Computed values

| Compound | Symmetry | Method | Remark | Result |
|---|---|---|---|---|
| FrNaHgF6 | P312 | r²SCAN | - | cell volume per atom 21.7 Å^3/atom |
| AlGa$_2$Rh$_3$ | P4/mmm | r²SCAN | - | density of electronic states at ε$_F$ 0.28 per eV per atom |
| Au$_9$Mg$_{11}$Pd$_4$ | Cmmm | r²SCAN | - | ħω_p 5.53 eV; square root of the mean-square Fermi velocity 8.28 ×10⁵ m/s; electrical resistivity times electron MFP 14.2 ×10⁻¹⁶ Ω m²; smallest intraband plasma frequency 5.12 eV; Drude plasma energy (maximum over directions) 6.24 eV; ρ × λ (best axis) 11.1 ×10⁻¹⁶ Ω m² |
| O$_8$Pb$_3$Sr$_2$ | C2/m | r²SCAN | - | hole effective mass along the b axis 4.4 mₑ; valence-band hole effective mass at an angle of 19° to a 5.8 mₑ; m$_h$ at 19° to the (001) plane normal 13 mₑ |
| Mn$_4$ScTa | R3m | r²SCAN | - | reflectance at 450 nm 54 %; reflectance at 550 nm 55 %; reflectance at 633 nm 57 %; reflectance at 650 nm 57 % |
| zinc blende MnSe | F$\bar{4}$3m | r²SCAN | - | largest spin magnetic moment in an atom-centered sphere 4.25 Bohr magnetons |
| Cl$_3$H$_2$ILa$_2$ | P3m1 | r²SCAN+rVV10 | - | energy spacing of the two uppermost valence bands 0.00 eV |
| clinopyroxene CaZnGe2O6 | C2/c | r²SCAN | - | electron eff. mass (14° off the (100) normal) 0.35 mₑ; conduction-band effective mass at 14° from the c axis 0.36 mₑ; m$_e$* along b 0.38 mₑ |
| L21 NbNi$_2$Sn | - | r²SCAN | - | reflectance at 450 nm 51 %; reflectance at 550 nm 46 %; reflectance at 633 nm 44 %; reflectance at 650 nm 42 % |
| AlIn$_2$Mg$_5$ | I4/mmm | r²SCAN | - | number of electrons in occupied 5s states per In atom 1.4; centre of gravity of the occupied In 5s states with respect to the Fermi energy -5.49 eV; number of electrons in occupied 5p states per In atom 2.8; centre of gravity of the occupied In 5p states with respect to the Fermi energy -3.10 eV; number of electrons in occupied 3p states per Al atom 3.5; centre of gravity of the occupied Al 3p states with respect to the Fermi energy -2.45 eV |
| Cu$_5$Ge$_3$Sr$_2$ | Ibam | r²SCAN | - | density of electronic states at ε$_F$ 0.36 per eV per atom |
| MnRh$_3$S$_4$ | P$\bar{4}$3m | r²SCAN | With all its spins parallel, the crystal lies 6.3 meV per spin above this order in r2SCAN, which is far less than in the model. So its spins don't follow the model, and none of these values can be relied on | ⟨μ$_{spin}$(Mn)⟩ including induced moments 1.49 Bohr magnetons |